First-principles data

crystal, space group, case, method, remark, result
"H/Ru(0001) (1 ML, fcc hollow)", -, "N atom (bonded to 2 C and Zr; one of 3 alike) of intact adsorbed Zr(NMe2)4, surface concentration Γ = 0.99 nm⁻²", r2SCAN ΔSCF on r2SCAN+rVV10 geometries, "not checked against measurements; partly dissociated, with a bond stretched by over 18%; a bond of the surface opens; the hole is probably overscreened in this small cell; a charge-transfer final state, so the main line may lie higher", "N 1s core-electron binding energy shift ΔCEBE relative to N with 2 C and Zr as bonded neighbours in Zr(NMe2)4 vapour, after adding the work function of the surface without the adsorbate -0.31 eV; final-state (screening) part of the N 1s shift (relative to N bonded to 2 C and Zr in gaseous Zr(NMe2)4, after adding the adsorbate-free surface's work function) -1.63 eV"
c-BN, -, "C-for-B substitution, charge +1, atom: N with 1 C at 1.51 Å and 3 B at 1.60 Å, 1.5 Å from the defect", r2SCAN ΔSCF, such values missed their lab check, binding-energy shift of the N 1s photoemission peak from its position in the defect-free material 1.75 eV; N 1s initial-state CLS vs. defect-free bulk 1.93 eV; ΔE_B(N 1s) due to final-state effects (vs. the pristine host) -0.18 eV
OH-terminated amorphous InGaZnO4 (6.9 OH nm⁻²), -, "N atom (bonded to 2 C and Si; accepting an H bond from O) of intact adsorbed SiH(NMe2)3, surface concentration Γ = 0.86 nm⁻²", HSE06 ΔSCF on r2SCAN+rVV10 geometries, "not checked against measurements; one small patch, and a learned potential made the glass; the surface is metastable, as it has a lower form; at best metastable, as a reacted form is lower", shift in nitrogen 1s binding energy from that of nitrogen bonded to 2 C and Si in tris(dimethylamino)silane vapour -0.44 eV
Si3N4 on the polar planes of Al0.25Ga0.75N, -, N atom (bonded to 1 H at 1.02 Å and 3 Si at 1.79 to 1.90 Å; 3.5 Å from the defect's centre; 3.2 Å into the amorphous Si3N4 from the interface at the metal face (0001) of Al0.25Ga0.75N) at an N vacancy (charge -1; 3.4 Å into the amorphous Si3N4 from the interface at the metal face (0001) of Al0.25Ga0.75N) in a stack, r2SCAN ΔSCF on HSE06 geometries, atoms' shifts narrowly missed their lab check; one small model of the interface, defect-induced shift in the N 1s binding energy of the same atom 1.66 eV
Si3N4 film on the Si(001) substrate, -, N atom (bonded to 3 Si at 1.71 to 1.76 Å; 2.6 Å from the defect's centre; 0.1 Å into the amorphous Si3N4 from the interface) at an N dangling bond (backed by two Si) with O in place of the N (charge 0; 0.6 Å into the amorphous Si3N4 from the interface) in a stack, r2SCAN ΔSCF on HSE06 geometries, atoms' shifts narrowly missed their lab check; one small model of the interface, defect-induced shift in the N 1s binding energy of the same atom -0.22 eV
bare Ir(111) surface, -, "N atom (bonded to 2 C and Sn; one of 2 alike) of intact adsorbed Sn(NMe2)4, surface concentration Γ = 0.98 nm⁻²", PBEsol ΔSCF on r2SCAN+rVV10 geometries, "not checked against measurements; partly dissociated, with a bond stretched by over 18%; at best metastable, as a reacted form is lower", N 1s BE shift vs. N bonded to 2 C and Sn in Sn(NMe2)4(g) (WF of adsorbate-free surface added) -0.67 eV
SiO2 on the polar planes of GaN, -, N atom (bonded to 4 Ga at 1.90 to 2.01 Å; 5.2 Å from the defect's centre; 0.7 Å into the GaN from the interface at the N face (000-1) of GaN) at an N vacancy (charge -1; 5.9 Å into the GaN from the interface at the N face (000-1) of GaN) in a stack, PBEsol ΔSCF on HSE06 geometries, atoms' shifts narrowly missed their lab check; one small model of the interface, "N 1s XPS peak shift towards higher binding energy from the mean peak position inside defect-free GaN -0.42 eV; initial-state contribution to the N 1s core-level shift relative to the mean line position inside defect-free GaN -0.58 eV; screening contribution to the N 1s core-level shift, referenced to the average inside the GaN without the defect 0.16 eV"
diamond cubic Si, Fd-3m, "Ge on Si's site next to interstitial N, charge +1, atom: N with 3 Si at 1.70 to 1.78 Å, part of the defect", PBEsol ΔSCF on r2SCAN geometries, such values missed their lab check; one k-point can split like atoms by about 0.3 eV, ΔE_B(N 1s) relative to N_Si (q = -1) 0.50 eV